First-principles data

## CF2C(O)CHC(CF3)O on Ru(0001)
rev-vdW-DF2 results
nearest surface Ru distance from adsorbate O: 2.04 Å
nearest surface Ru distance from adsorbate C: 2.09 Å
O–C bond distance in the adsorbate: 1.30 Å
length of the longest C-C bond within the adsorbed species: 1.54 Å
maximum C–F bond distance in the adsorbate: 1.38 Å